DFT results

compound & symmetry & system & theory & remark & result & experimental value \\
\hline
Zr3Si3N8 & C2 & - & mBJ & doubtful & harmonic mean of the directional hole effective masses 1.681 m0 & - \\
bismuth selenoiodide & Pnma & - & DFT-LDA & doubtful & harmonic mean of the directional hole effective masses 0.546 m0 & - \\
ZnCdTe2 & P3m1 & biaxial ε_∥ = +0.75%, (0001) plane & PBE+D3(BJ) & - & harmonic mean of the directional hole effective masses 0.197 m0; ΔE vs. the undeformed cell 0.895 meV per atom; ⟨σ_∥⟩ (tension positive) 0.608 GPa & - \\
ScInCu2O4 & C2/m & - & DFT (PBEsol) & doubtful & harmonic mean of the directional hole effective masses 3.954 m0 & - \\
Y4MgZnSe8 & F-43m & - & DFT (PBE) & - & harmonic mean of the directional hole effective masses 0.409 m0 & - \\
Ga3InP4 & R3m & uniaxially strained by -2.4% along [1-100] & DFT-LDA & - & harmonic mean of the directional hole effective masses 0.221 m0; ΔE vs. the undeformed cell 4.795 meV per atom; applied uniaxial stress (σ > 0 for tension) -3.043 GPa & - \\
HgPbSe2 & P3m1 & - & DFT-LDA & - & harmonic mean of the directional hole effective masses 0.438 m0 & - \\
WZ aluminum arsenide & - & - & GLLB-SC & - & harmonic mean of the directional hole effective masses 0.320 m0 & - \\
SnScSe2I & I-4m2 & - & DFT (r2SCAN) & - & harmonic mean of the directional hole effective masses 0.287 m0 & - \\
KCNS & Pbcm & - & DFT (PBEsol) & doubtful & harmonic mean of the directional hole effective masses 1.402 m0 & - \\
CaPbSn2O6 & Amm2 & - & DFT (PBE) & doubtful & harmonic mean of the directional hole effective masses 1.214 m0 & - \\
Pb3Cl5Br & Cmc21 & at 4.5 GPa & SCAN & doubtful & harmonic mean of the directional hole effective masses 4.153 m0 & - \\
HgZnS2 & Cm & -1.5% uniaxial strain along [010] & DFT (PBEsol) & - & harmonic mean of the directional hole effective masses 0.194 m0; ΔE vs. the undeformed cell 1.005 meV per atom; applied uniaxial stress (σ > 0 for tension) -0.913 GPa & - \\
Sc2B3N5 & C2 & - & DFT-LDA & doubtful & harmonic mean of the directional hole effective masses 1.010 m0 & - \\
HfAl2PbO6 & P4/mmm & P = 6 GPa & DFT (PBE) & - & harmonic mean of the directional hole effective masses 0.431 m0 & - \\
alpha-PbO2-type tin dioxide & - & - & DFT (PBEsol) & doubtful & harmonic mean of the directional hole effective masses 2.244 m0 & - \\
Al2GaB2As5 & Imm2 & uniaxially strained by -1% along [100] & mBJ & - & harmonic mean of the directional hole effective masses 0.297 m0 & - \\
TiO2 & Fm-3m & on the lattice of ZrO2 & r2SCAN+rVV10 & - & harmonic mean of the directional hole effective masses 0.573 m0 & unstrained TiO2 (anatase, I41/amd): hole mass = 0.8 m_e \\
Al2LuScO6 & Pmma & P = 4 GPa & DFT (PBEsol) & - & harmonic mean of the directional hole effective masses 1.207 m0 & - \\
AlInSc2N4 & R3m & +1.5% biaxial strain parallel to (0001), zero out-of-plane strain & DFT (PBEsol) & - & harmonic mean of the directional hole effective masses 0.603 m0; ΔE vs. the undeformed cell 7.591 meV per atom; ⟨σ_∥⟩ (tension positive) 7.537 GPa & - \\
TiSc2BaO6 & R32 & - & rSCAN & doubtful & harmonic mean of the directional hole effective masses 1.651 m0 & - \\
α-zinc phosphide & P42/nmc & uniaxially strained by +0.8% along [100] & DFT (PBE) & doubtful: the gap is so narrow that the bands may be inverted & harmonic mean of the directional hole effective masses 0.194 m0 & - \\
InGaP2 & P3m1 & -0.75% biaxial strain in the (10-10) plane & DFT (PBE) & - & harmonic mean of the directional hole effective masses 0.172 m0; ΔE vs. the undeformed cell 1.230 meV per atom; ⟨σ_∥⟩ (tension positive) -1.055 GPa & - \\
TaNbO5 & Pm & - & DFT (r2SCAN) & doubtful & harmonic mean of the directional hole effective masses 2.153 m0 & - \\